According to RPBE, grain-boundary diffusion of Ti along the Σ11 (332)[1-10] symmetric tilt boundary of fcc Al (remark: the same calculation in r2SCAN missed its lab check) has a segregation energy referenced to the solute's lowest-energy site in bulk Al (negative values favor segregation) of -0.03 eV.